1. TiNbZr4Zn6 [I4/mmm]: OFR2 (remark: doubtful: it includes the strain energy of another functional's geometry) energy relative to the composition-weighted average of TiZr₂Zn₃ and NbZr₂Zn₃ in their P4/mmm forms 9.720 meV atom⁻¹